Simulation summary

Within PBEsol ΔSCF on r2SCAN+rVV10 geometries, an I atom (bonded to Ti, and to Al of the surface; I-Ti 2.88 Å, I-surface Al 2.61 Å) of intact adsorbed TiI4 on bare α-Al2O3(0001) (coverage 0.73 per nm²) (remark: not checked against measurements; partly dissociated, with a bond stretched by over 18%; at best metastable, as a reacted form is lower) is found to have a core-level I 3d5/2 binding-energy shift (relative to I bonded to Ti in gaseous titanium tetraiodide) of -1.03 eV.
A C atom (bonded to H, N and C; one of 2 alike) of intact adsorbed pyridine on aminated monoclinic HfO2(001), with 3.8 bridging NH2 and 3.8 bridging OH per nm² (coverage 0.95 per nm²) was studied in r2SCAN ΔSCF on r2SCAN+rVV10 geometries (remark: not checked against measurements; the surface is metastable, as it has a lower form; less sure, as electrons probably drifted into a level that the hole pulls down), where its ΔEB(C 1s) vs. C bonded to H, N and C in gas-phase pyridine equals -0.75 eV and its final-state (screening) part of the C 1s shift (relative to C bonded to H, N and C in gaseous pyridine) equals -1.33 eV.
B on N's site next to Si on B's site in h-BN (P63/mmc) (at the measured lattice, charge +1) was studied in DFT-r2SCAN, where its QTAIM charge of a single B atom 1.1 Å away from the defect centre equals -1.27 e, its average partial charge from Bader analysis of 2 nitrogen atoms 1.9 Å away from the defect center equals -2.23 e, its average partial charge from Bader analysis of 2 boron atoms 2.3 Å away from the defect center equals 1.80 e, its average partial charge from Bader analysis of 2 boron atoms 2.6 Å away from the defect center equals 2.23 e, its QTAIM charge of a single N atom 2.6 Å away from the defect centre equals -2.31 e and its average partial charge from Bader analysis of 2 nitrogen atoms 2.8 Å away from the defect center equals -2.22 e.
Within RPBE//rev-vdW-DF2, chd* → cyclo[CH2CHCHCHCHCH]* + H* on the (110) facet of Mo precovered with 2.7 CH2CHCH2 per square nanometre (1.12 nm² cell, chd: 1,3-cyclohexadiene) (remark: the layer rearranges into a higher form than its reference, and a lower one may exist; any barrier to entering the layer is left out) is found to have a transition-state energy referenced to the vapour-phase reactant of 0.40 eV.
Within r2SCAN+rVV10, HNMe2 adsorbed on AlN(0001), with three F for every four top Al atoms (molecular adsorption, coverage 1.00 nm⁻²) (remark: not checked against measurements; the slab has an unscreened polarization field; a bond of the surface opens) is found to have a binding energy to the surface (negative if bound) of -2.65 eV.
layered hexagonal AlN co-doped with 16.7 cat% Ca and 16.7 cat% Ti, held flat (lattice-matched in plane to wurtzite (0001), biaxially strained by -2%, one SQS supercell (Al32Ca8Ti8N48)) was studied in r2SCAN+rVV10 (remark: the same calculation in HSE06 missed its lab check), where its calculated E_gap (counting any defect levels) equals 0.95 eV.
Within HSE06 ΔSCF on r2SCAN+rVV10 geometries, a Sn atom (in C6H18N3Sn; bonded to 3 N, and to N of the surface) of the adsorbed product of the step N-H* + Sn(NMe2)4 → N-Sn(NMe2)3* + HNMe2 on α-cristobalite SiO2(101) with 4.9 NH2 per nm² (coverage 0.61 per nm²) (remark: its lab check passed, but had no case like this; one of several forms of this termination; the surface is metastable, as it has a lower form; its calibration, in a metal, may not carry over; the product may have lower forms) is found to have a BE(Sn 3d5/2) relative to E_vac of the surface prior to adsorption (single-line experimental calibration) of 490.83 eV.
Tungsten atoms randomly occupying iridium lattice sites in cubic iridium (Fm-3m, #225) (concentration of 2.9 per 100 host sites) was studied in DFT-PBEsol, where its typical W–W nearest-neighbor distance equals 4.50 Å, its typical shortest W–Ir distance for each W atom equals 2.67 Å and its typical Ir–Ir nearest-neighbor distance equals 2.69 Å.
Within DFT-PBEsol, SrZrO3 (perovskite, 8 f.u.) with Y-for-Zr substitution (×2) and O vacancy (×1) (most stable configuration found, stress-free, Pm symmetry, pseudocubic setting (a ≤ b ≤ c)) (remark: not checked against measurements; the cell is polar, so this may be a frozen ferroelectric's response; includes local shifts around the defects) is found to have a polarization P from ionic displacements and formal charges of 3.4 μC cm⁻².
Al(CH3)3F adsorbed on Al-terminated D023-ZrAl3(110) was studied in rev-vdW-DF2, where its net QTAIM charge on the adsorbate equals -0.97 e, its change in work function due to adsorption of one adsorbate per 1.47 nm² equals 0.05 eV and its highest harmonic wavenumber of the adsorbate equals 2997 cm⁻¹.
Within optB88-vdW//rev-vdW-DF2, the reaction Ru(Cp)* → Ru* + (Cp)* on Al/Ru-terminated RuAl(110) (remark: this method puts whole depositions too far uphill) is found to have a reaction energy E_rxn, non-interacting separate adsorbates of 0.98 eV.
Within DFT-HSE06, a silver-on-silicon substitution in β-trisilicon tetranitride (charge -1, spin 1, about Cs symmetry, nucleus: N with 2 Si at 1.67 to 1.68 Å and 1 Ag at 2.08 Å, 2.08 Å from the atom with the most spin) is found to have a ¹⁴N principal hyperfine coupling constant (smallest in magnitude) of 12.2 MHz, a principal component of A(¹⁴N) with the second-largest magnitude of 12.4 MHz, a largest-magnitude principal value of the ¹⁴N hyperfine tensor of 42.8 MHz and a part of the ¹⁴N hyperfine constant a_iso due to core-electron spin polarization of -9.94 MHz.